Calculated properties

1. GaAl4N5 in I-4, at 2.5 GPa: PBEsol lowest optical phonon frequency at Γ (imaginary shown as negative) 247.3 cm^-1, Tr(κL)/3 at 300 K 100.3 W m⁻¹ K⁻¹, lattice thermal conductivity perpendicular to the c axis at 300 K 103.1 W m⁻¹ K⁻¹, lattice contribution to the c-axis thermal conductivity at 300 K 94.81 W m⁻¹ K⁻¹, mean phonon thermal conductivity κph at 300 K, excluding phonon-isotope scattering 103.7 W m⁻¹ K⁻¹
2. trigonal InAl5As6 in #156: PBEsol lowest optical phonon frequency at Γ (imaginary shown as negative) 35.30 cm^-1, Tr(κL)/3 at 300 K 22.41 W m⁻¹ K⁻¹, lattice thermal conductivity perpendicular to the c axis at 300 K 27.95 W m⁻¹ K⁻¹, mean phonon thermal conductivity κph at 300 K, excluding phonon-isotope scattering 22.42 W m⁻¹ K⁻¹
3. trigonal oxygen in #154: HSE06+D3 lowest optical phonon frequency at Γ (imaginary shown as negative) 23.43 cm^-1
4. trigonal Sr3Au2Mg2P4 in #164, with the lattice vectors of Sr3Ag2Mg2P4: PET-OMAD-S (machine-learned potential) lowest optical phonon frequency at Γ (imaginary shown as negative) 46.64 cm^-1
5. β-tin in #141, -1% uniaxial deformation along [001]: PET-MAD-S 1.6 (machine-learned potential) lowest optical phonon frequency at Γ (imaginary shown as negative) 39.14 cm^-1
6. orthorhombic Sr2Fe3O5 in #65, with the lattice vectors of Sr2Cu3O5: PET-OMat-S (machine-learned potential) lowest optical phonon frequency at Γ (imaginary shown as negative) -48.03 cm^-1
7. orthorhombic CdSnSTe in #25: HSE06 lowest optical phonon frequency at Γ (imaginary shown as negative) -58.27 cm^-1
8. tetragonal Ba3Sc2Cu2O5Se2 in #139: SevenNet-0 (machine-learned potential) lowest optical phonon frequency at Γ (imaginary shown as negative) 33.16 cm^-1